First-principles data

crystal & space group & case & functional & remark & result \\
\hline
(110)-oriented Bi$_{2}$SeO$_{6}$ surface & Ccce, no. 68 & film thickness 8.0 Å & HSE06 & - & electron affinity (EA) 3.47 eV \\
TiZn$_{3}$ & - & (0001) thin film, thickness ≈ 8 Å, Pt substituted for the outermost Zn & r²SCAN & - & E$_{vac}$ − E$_{F}$ 4.75 eV \\
CdPb3SSeTe2 & Fmmm & - & MVS & - & hole eff. mass (directional harmonic avg.) 0.126 m_0 \\
LaNi$_{2}$Si$_{2}$ & P4/nmm, no. 129 & - & PBEsol & - & mean density of states in a window of roughly ±0.2 eV centred on E$_{F}$ 0.654 states/eV per atom \\
UNI & P4/nmm, no. 129 & - & rVV10+SOC & doubtful & mean density of states in a window of roughly ±0.2 eV centred on E$_{F}$ 0.981 states/eV per atom \\
Zr$_{4}$GeC$_{2}$As & P-6m2, no. 187 & - & r²SCAN & - & cell parameter a 3.419 Å; unit-cell parameter c 13.07 Å; crystallographic density D$_{x}$ 6.730 g/cm3; ⟨d$_{NN}$⟩ 2.459 Å; minimum interatomic distance 2.336 Å \\
Ti2Ge & I4/mmm & Sn substituting for Ge, 1 in 10 & OFR2 & - & mean density of states in a window of roughly ±0.4 eV centred on E$_{F}$ 0.995 states/eV per atom \\
Mo$_{3}$VS$_{6}$Se$_{2}$ & P3m1, no. 156 & - & r²SCAN+D3(BJ) & - & cell parameter a 3.203 Å; unit-cell parameter c 24.81 Å \\
NaIrS$_{2}$ & P-3m1, no. 164 & - & PBEsol & - & computed band-gap energy 1.00 eV \\
Au$_{3}$Ag$_{8}$ & - & (100) thin film, approximately 9 Å thick, {510} in cubic notation, with palladium replacing the outermost silver & HSE06 & - & computed band-gap energy 0.00 eV \\
Cr2NbMoN4 & P3m1 & (11-20) surface, 5.6 Å film & MACE-MPA-0 (machine-learned potential) & - & E$_{surf}$ 1.87 J/m² \\
BaCu$_{2}$Ga$_{5}$ & Immm, no. 71 & $\mathrm{Ni_{Cu}}$ defect, substituted fraction x = 1/8 & HSE06 & - & mean density of states in a window of roughly ±0.4 eV centred on E$_{F}$ 0.280 states/eV per atom \\
V$_{2}$CdCl$_{6}$ & C2/m, no. 12 & 2D sheet, layer count 2 & r²SCAN+rVV10 & not the ground state & largest local spin magnetic moment μ$_{spin}$ 2.623 Bohr magnetons \\
MgTiAuAg & F-43m, no. 216 & - & r²SCAN & - & cell parameter a 6.497 Å; crystallographic density D$_{x}$ 9.129 g/cm3; ⟨d$_{NN}$⟩ 2.813 Å; minimum interatomic distance 2.813 Å \\
Ta4W2Mo3 & P-3m1 & (10-10) surface, 15.6 Å film & r²SCAN & - & ⟨d$_{NN}$⟩ 2.681 Å; slab thickness d between the centres of the outermost atoms 14.15 Å; minimum interatomic distance 2.494 Å \\
V$_{2}$Te$_{3}$ & R-3c, no. 167 & neutral $\mathrm{Te_{i}}$ defect, periodic cell with 30 atoms & PBEsol+DMFT & - & largest lasting magnetic moment of any d shell in the paramagnetic regime 2.566 Bohr magnetons; largest unscreened (instantaneous) d-shell local moment 2.915 Bohr magnetons \\